Simulation summary

According to LAK on r2SCAN geometries, a Ga atom (bonded to 5 O; 2.70 Å from the defect) at an O vacancy holding two H (charge 0; as two H on metals; the missing O was bonded to 3 Ga; nearest metals Ga at 1.9 Å, Ga at 2.3 Å, Ga at 2.4 Å, Ga at 2.9 Å and Ga at 3.0 Å) in indium gallium oxide (amorphous, 1 In per 2 Ga) (remark: such values missed their lab check; a learned potential made the glass; the sign means little, as η is near 1) has a gallium-71 quadrupolar coupling C_Q of -12.3 MHz.